RPBE//r2SCAN+rVV10 gives the etch step (*Ge)2GeI2 + HI(g) → (*Ge)GeI3 + *GeH (HI breaking the Ge-Ge back bond; once the site has reacted with 1 HI) on Ge(100)-(2×1), with one H on each dimer atom (1.28 nm² cell) (remark: r2SCAN+rVV10 missed its lab check on barriers; a lower path may exist) an activation barrier relative to the adsorbed reactants of 1.36 eV, a barrier height relative to the separated reactants of 1.55 eV, a reverse activation energy of 1.64 eV and an effective barrier (largest energy rise from an earlier to a later state along the pathway) of 1.55 eV.
RPBE//r2SCAN+rVV10 predicts that the ligand transfer F* + AlCl3 → Cl* + AlFCl2, which hands Cl to the added Zr atom (originally bonded to 6 F) on β-phase ZrF₄(100) with a single added ZrF₄ unit (A = 1.54 nm² per surface cell) (remark: r2SCAN+rVV10 missed its lab check on barriers; a lower path may exist) has an activation barrier relative to the adsorbed state of 0.94 eV, a TS energy relative to separated reactants of 0.76 eV, an energy barrier of the back reaction from the adsorbed products of 0.22 eV and a max_(i<j) (Ej − Ei) along the reaction path, including desorption of 0.94 eV.
r2SCAN+rVV10 predicts that the reaction Si-H + CH3OH → Si-OCH3 + H2 of one molecule with one Si-H bond in hydrogenated amorphous silicon, with 10% H (modelled as H12Si108) (at one 1.5 Å bond picked for a low transition state, with the attacked Si bonded to H at 1.50, Si at 2.32, Si at 2.36 and Si at 2.37 Å, and the leaving H to 1 Si) (remark: barely checked against measurements; a learned potential made the glass; other bonds change too; probably about 0.2 eV too low, to judge by coupled cluster on molecules; includes the molecule's move from another atom, where it may react more easily) has a reaction barrier measured from the molecule's most stable state beside the bond of 1.55 eV.
HSE06-D3(BJ)//r2SCAN+rVV10 predicts that the reaction Ge-O-H* + SiMe3(NMe2) → Ge-O-SiMe3* + HNMe2 (next cycle's ligand exchange; following O-H* + GeCl4 → O-GeCl3* + HCl and then O-GeCl3* + H2O → O-GeCl2(OH)* + HCl and then O-GeCl2(OH)* + H2O → O-GeCl(OH)2* + HCl and then O-GeCl(OH)2* + H2O → O-Ge(OH)3* + HCl; the grafted Ge is bonded to one O of the surface) on α-cristobalite SiO2(101) with 4.9 single silanols per nm² (1.63 nm² cell) (remark: r2SCAN+rVV10 missed its lab check on barriers) has an energy barrier relative to the adsorbed reactants of 0.66 eV, an ETS relative to the separated reactants of -0.32 eV and a back-reaction barrier from the surface-bound products of 1.03 eV.